Computed values

ωB97M-V/SMD//B3LYP-D4 run on TS2 (Si–Ge hydrolysis by H2O, SiGe model cluster Si(OH)3-Ge(GeH3)3, aqueous phase), 3 further explicit waters, in pure water, associative path; at this point: Si-Ge breaks finished: Si(central)–Ge(leaving) Wiberg index = 0.30, IAO atomic charge at the Si centre = 1.83 e, leaving-germanium IAO charge = -0.41 e
PBEsol ΔSCF on r²SCAN geometries run on cubic AlAs, complex of Si at the Al position and Be at the Al position, charge 0, atom: As with 1 Be at 2.35 Å, 1 Si at 2.38 Å and 2 Al at 2.49 Å, 2.4 Å from the defect (remark: such values missed their lab check; one k-point can split like atoms by about 0.3 eV) finished: As 3d BE shift vs. pristine crystal = 0.21 eV
HSE06 run on rutile O2Sn (P42/mnm, no. 136), Mn at the Sn position, total magnetic moment 4 μB for q = +1 and 3 μB for q = 0 (remark: the carrier changes its orbital on the way; from an extrapolated curve; such barriers missed their lab check, and real ones can be far lower) finished: ΔEb for e⁻ capture (Marcus), initial charge state +1 = 0.57 eV, classical barrier for hole capture at charge state 0 (configuration-coordinate diagram) = 0.12 eV, Marcus-theory energy barrier to hole capture, initial charge 0 = 0.13 eV
r2SCAN run on amorphous indium gallium oxide with an atomic In:Ga ratio of 2:1, O atom (bonded to 3 In and 1 Ga; 3.54 Å from the defect) at an O vacancy (charge +2; the missing O was bonded to 2 In and 2 Ga; nearest metals Ga at 2.3 Å, Ga at 2.3 Å, In at 2.4 Å, In at 2.4 Å and In at 3.6 Å) (remark: not checked against measurements; a learned potential made the glass; without the cell's charged background, about 0.2 eV higher per unit of positive charge; with the core hole its sign may differ) finished: ΔEB(O 1s, initial state) with respect to the pristine-film O average = 0.25 eV, ΔEB(O 1s, initial state) with respect to the same site in the defect-free cell = -0.12 eV
r²SCAN-D4/SMD//B3LYP-D4 run on splitting of Si(OSiH3)(SiH3)2-SiH3 (a cluster standing in for silicon buried under its native oxide film) at its Si-Si bond by OH⁻ dissolved in water, 3 added explicit waters, c(etchant) = 1 mol/L, along the associative path (remark: this method missed its lab check) finished: Gibbs energy of activation for TS1 measured from the separated reactants (Si-O formation and H transfer, 25 °C) = 28.8 kJ mol⁻¹, ΔG_TS2 (Si-Si breaking, T = 25 °C, relative to the free reactants) = 29.4 kJ mol⁻¹
PBEsol on HSE06 geometries run on alpha-quartz O2Si (P3221, no. 154), complex of interstitial Li and Ge at the Si position, charge 0, spin 1/2, about C1 symmetry, nucleus: Si with 4 O at 1.61 to 1.63 Å, 3.3 Å from the atom with the most spin (remark: this charge is never the stable one; the isotropic part lacks core polarization) finished: isotropic HFCC of ²⁹Si = -14.2 MHz, anisotropic HF interaction constant b for ²⁹Si (defined by A∥ = a + 2b) = -0.71 MHz
HSE06-D3(BJ)//r²SCAN+rVV10 run on (100) silicon with a 2×1 dimer reconstruction and every dimer atom singly Cl-terminated, etch step ClF(g) → Cl (on the site's neighbour Si and a further Si) + F (on the site's own Si), with the surface's Si-Si parted, and Si-Cl formed (the first reaction of ClF near the Si-Si dimer bond of (*Si)2(*SiCl)SiCl), lateral cell size: 1.18 nm² (remark: a ligand bridges two atoms, which the equation doesn't show; its k-points omit Γ, so the gap may be too wide) finished: theoretical band gap of the thin slab with adsorbed products, including surface states = 1.95 eV
optB88-vdW//rev-vdW-DF2 run on the reaction Co(iPr-dad)2(g) + AlH(CH3)2(g) → CoAl(s) + 14/3 CH3CCH(g) + 4 HCN(g) + 49/6 H2(g), iPr-dad: 1,4-diisopropyl-1,4-diazabutadiene (remark: this method missed its lab check, putting depositions too far uphill) finished: electronic reaction energy ΔEr = 16.18 eV, Gibbs free energy change at 200 °C for gaseous reactants and products each at 1 bar = 3.63 eV, Gibbs free energy change at 300 °C for gaseous reactants and products each at 1 bar = 1.48 eV, Gibbs free energy change at 400 °C for gaseous reactants and products each at 1 bar = -0.68 eV